Simulation summary

r2SCAN predicts that Rh6Ti3Hf (space group P21/m) has a plasma energy of 2.66 eV, a root-mean-square Fermi velocity of 2.64 ×10⁵ m/s, a ρ0λ product of 20.4 ×10⁻¹⁶ Ω m², a smallest intraband plasma frequency of 2.46 eV, a largest principal value of ωp of 2.80 eV and a ρλ product along the best axis of 18.0 ×10⁻¹⁶ Ω m².
r2SCAN gives AlAg (space group P-6m2) a plasma energy of 6.63 eV, a root-mean-square Fermi velocity of 11.3 ×10⁵ m/s, a ρ0λ product of 13.4 ×10⁻¹⁶ Ω m², a smallest intraband plasma frequency of 6.54 eV, a largest principal value of ωp of 6.82 eV and a ρλ product along the best axis of 12.5 ×10⁻¹⁶ Ω m².
r²SCAN+rVV10 predicts that AlZnAg2Se4 (space group I-4) has a plasma energy of 2.03 eV, a root-mean-square Fermi velocity of 2.18 ×10⁵ m/s, a ρ0λ product of 29.1 ×10⁻¹⁶ Ω m², a smallest intraband plasma frequency of 1.92 eV, a largest principal value of ωp of 2.08 eV and a ρλ product along the best axis of 26.4 ×10⁻¹⁶ Ω m².
r2SCAN predicts that Nb2V2W3 (space group C2/m) has a plasma energy of 5.78 eV, a root-mean-square Fermi velocity of 4.66 ×10⁵ m/s, a ρ0λ product of 7.66 ×10⁻¹⁶ Ω m², a smallest intraband plasma frequency of 4.81 eV, a largest principal value of ωp of 6.74 eV and a ρλ product along the best axis of 5.64 ×10⁻¹⁶ Ω m².
r2SCAN predicts that Zn6AuPd3 (space group P21/m) has a plasma energy of 6.24 eV, a root-mean-square Fermi velocity of 8.44 ×10⁵ m/s, a ρ0λ product of 11.3 ×10⁻¹⁶ Ω m², a smallest intraband plasma frequency of 4.91 eV, a largest principal value of ωp of 7.67 eV and a ρλ product along the best axis of 8.11 ×10⁻¹⁶ Ω m².
r2SCAN gives MgCa4Ba (space group P4/mmm) a plasma energy of 2.99 eV, a root-mean-square Fermi velocity of 4.23 ×10⁵ m/s, a ρ0λ product of 27.1 ×10⁻¹⁶ Ω m², a smallest intraband plasma frequency of 1.79 eV, a largest principal value of ωp of 3.43 eV and a ρλ product along the best axis of 21.2 ×10⁻¹⁶ Ω m².
r2SCAN predicts that La3RuPt2 (space group P4/mmm) has a plasma energy of 4.08 eV, a root-mean-square Fermi velocity of 5.86 ×10⁵ m/s, a ρ0λ product of 18.5 ×10⁻¹⁶ Ω m², a smallest intraband plasma frequency of 3.71 eV, a largest principal value of ωp of 4.74 eV and a ρλ product along the best axis of 15.3 ×10⁻¹⁶ Ω m².
r2SCAN gives IrNiMn2 (space group I-4m2) a plasma energy of 3.39 eV, a root-mean-square Fermi velocity of 3.36 ×10⁵ m/s, a ρ0λ product of 15.9 ×10⁻¹⁶ Ω m², a smallest intraband plasma frequency of 2.35 eV, a largest principal value of ωp of 3.80 eV and a ρλ product along the best axis of 12.8 ×10⁻¹⁶ Ω m².
r2SCAN gives ZnRh4Y5 (space group P4/mmm) a plasma energy of 3.79 eV, a root-mean-square Fermi velocity of 4.85 ×10⁵ m/s, a ρ0λ product of 18.4 ×10⁻¹⁶ Ω m², a smallest intraband plasma frequency of 3.14 eV, a largest principal value of ωp of 4.07 eV and a ρλ product along the best axis of 15.3 ×10⁻¹⁶ Ω m².
r2SCAN gives Zn5Sc4Sr (space group P4/mmm) a plasma energy of 3.63 eV, a root-mean-square Fermi velocity of 3.85 ×10⁵ m/s, a ρ0λ product of 15.5 ×10⁻¹⁶ Ω m², a smallest intraband plasma frequency of 1.72 eV, a largest principal value of ωp of 4.28 eV and a ρλ product along the best axis of 11.5 ×10⁻¹⁶ Ω m².
r2SCAN predicts that MoV2Ti2 (space group C2/m) has a plasma energy of 3.65 eV, a root-mean-square Fermi velocity of 2.51 ×10⁵ m/s, a ρ0λ product of 9.94 ×10⁻¹⁶ Ω m², a smallest intraband plasma frequency of 2.76 eV, a largest principal value of ωp of 4.72 eV and a ρλ product along the best axis of 6.12 ×10⁻¹⁶ Ω m².
r2SCAN gives InIr5Sc2Si2 (space group P4/mbm) a plasma energy of 4.03 eV, a root-mean-square Fermi velocity of 6.26 ×10⁵ m/s, a ρ0λ product of 19.8 ×10⁻¹⁶ Ω m², a smallest intraband plasma frequency of 1.63 eV, a largest principal value of ωp of 6.58 eV and a ρλ product along the best axis of 7.54 ×10⁻¹⁶ Ω m².
r2SCAN predicts that AuTi3N (space group Cmcm) has a plasma energy of 3.05 eV, a root-mean-square Fermi velocity of 2.68 ×10⁵ m/s, a ρ0λ product of 14.7 ×10⁻¹⁶ Ω m², a smallest intraband plasma frequency of 2.08 eV, a largest principal value of ωp of 3.55 eV and a ρλ product along the best axis of 11.7 ×10⁻¹⁶ Ω m².
r2SCAN gives GaZn2La8 (space group C2/m) a plasma energy of 2.28 eV, a root-mean-square Fermi velocity of 2.63 ×10⁵ m/s, a ρ0λ product of 27.0 ×10⁻¹⁶ Ω m², a smallest intraband plasma frequency of 1.98 eV, a largest principal value of ωp of 2.50 eV and a ρλ product along the best axis of 22.6 ×10⁻¹⁶ Ω m².
r2SCAN gives Cu9Mn3La2P7 (space group P-6) a plasma energy of 1.04 eV, a root-mean-square Fermi velocity of 2.95 ×10⁵ m/s, a ρ0λ product of 140 ×10⁻¹⁶ Ω m², a smallest intraband plasma frequency of 0.81 eV, a largest principal value of ωp of 1.39 eV and a ρλ product along the best axis of 80.8 ×10⁻¹⁶ Ω m².
r2SCAN predicts that PbHgNa2 (space group Cmcm) has a plasma energy of 2.16 eV, a root-mean-square Fermi velocity of 4.73 ×10⁵ m/s, a ρ0λ product of 55.4 ×10⁻¹⁶ Ω m², a smallest intraband plasma frequency of 1.07 eV, a largest principal value of ωp of 2.63 eV and a ρλ product along the best axis of 39.7 ×10⁻¹⁶ Ω m².
r2SCAN gives CuLa2As3O (space group Pnma) a plasma energy of 2.35 eV, a root-mean-square Fermi velocity of 6.55 ×10⁵ m/s, a ρ0λ product of 62.6 ×10⁻¹⁶ Ω m², a smallest intraband plasma frequency of 0.11 eV, a largest principal value of ωp of 3.44 eV and a ρλ product along the best axis of 32.3 ×10⁻¹⁶ Ω m².
r2SCAN predicts that Sc3Zr (space group Pmm2) has a plasma energy of 2.33 eV, a root-mean-square Fermi velocity of 2.10 ×10⁵ m/s, a ρ0λ product of 20.1 ×10⁻¹⁶ Ω m², a smallest intraband plasma frequency of 1.57 eV, a largest principal value of ωp of 2.67 eV and a ρλ product along the best axis of 15.0 ×10⁻¹⁶ Ω m².
r2SCAN predicts that Zn2SiAs3 (space group Imm2) has a plasma energy of 3.35 eV, a root-mean-square Fermi velocity of 7.01 ×10⁵ m/s, a ρ0λ product of 32.1 ×10⁻¹⁶ Ω m², a smallest intraband plasma frequency of 0.91 eV, a largest principal value of ωp of 5.59 eV and a ρλ product along the best axis of 11.9 ×10⁻¹⁶ Ω m².
r2SCAN gives Zn12Au7Ca2 (space group P-6) a plasma energy of 4.76 eV, a root-mean-square Fermi velocity of 6.63 ×10⁵ m/s, a ρ0λ product of 15.6 ×10⁻¹⁶ Ω m², a smallest intraband plasma frequency of 4.22 eV, a largest principal value of ωp of 5.70 eV and a ρλ product along the best axis of 11.0 ×10⁻¹⁶ Ω m².
r2SCAN predicts that NiUAs2 (space group P4/nmm) has a plasma energy of 2.51 eV, a root-mean-square Fermi velocity of 2.88 ×10⁵ m/s, a ρ0λ product of 26.1 ×10⁻¹⁶ Ω m², a smallest intraband plasma frequency of 1.44 eV, a largest principal value of ωp of 2.90 eV and a ρλ product along the best axis of 20.5 ×10⁻¹⁶ Ω m².
r2SCAN gives CaAuAl3 (space group I4mm) a plasma energy of 5.54 eV, a root-mean-square Fermi velocity of 8.24 ×10⁵ m/s, a ρ0λ product of 13.7 ×10⁻¹⁶ Ω m², a smallest intraband plasma frequency of 5.52 eV, a largest principal value of ωp of 5.56 eV and a ρλ product along the best axis of 13.7 ×10⁻¹⁶ Ω m².
r2SCAN gives Cu4MgLa (space group F-43m) a plasma energy of 4.20 eV, a root-mean-square Fermi velocity of 4.84 ×10⁵ m/s and a ρ0λ product of 14.0 ×10⁻¹⁶ Ω m².
r2SCAN gives AuRh5Hf2 (space group Pbam) a plasma energy of 4.49 eV, a root-mean-square Fermi velocity of 4.20 ×10⁵ m/s, a ρ0λ product of 10.9 ×10⁻¹⁶ Ω m², a smallest intraband plasma frequency of 4.04 eV, a largest principal value of ωp of 4.81 eV and a ρλ product along the best axis of 9.38 ×10⁻¹⁶ Ω m².